Within transition-state theory on r²SCAN+rVV10, the reaction Si-O + H2 → Si-H + H-O of one molecule with one Si-O bond in SiO2 (amorphous, ordinary density, from bond switching) (for one representative 1.61 Å Si–O bond, attacked Si coordinated by 4 O, leaving O by 2 Si, Si–O–Si angle 146°) (remark: not checked against measurements; the glass is a bond-switching model; no tunnelling or back reaction) is found to have a log10 of the prefactor in s⁻¹ (including the zero-point term, 900 °C) of 11.7.
The reaction B-O + H2 → B-H + H-O of one molecule with one B-O bond in Si30B8O72 model of borosilicate glass with four B for every 15 Si (one site chosen for a low-lying TS, bond length 1.37 Å, attacked B neighbors: 3 O, leaving O neighbors: 1 B + 1 Si, B–O–Si angle: 124°) was studied in transition-state theory on r²SCAN+rVV10 (remark: not checked against measurements; the glass is a bond-switching model; no tunnelling or back reaction), where its log10 of the prefactor in s⁻¹ (including the zero-point term, 25 °C) equals 10.9, its log10 of the rate constant in s⁻¹ (once the molecule is beside the bond, 400 °C) equals -3.0, its log10 of the rate per bond in s⁻¹ (in equilibrium with the gas at 1 bar, 400 °C) equals -7.5, its log10 of the prefactor in s⁻¹ (including the zero-point term, 400 °C) equals 10.9, its log10 of the rate constant in s⁻¹ (once the molecule is beside the bond, 900 °C) equals 2.8 and its log10 of the rate per bond in s⁻¹ (in equilibrium with the gas at 1 bar, 900 °C) equals -1.5.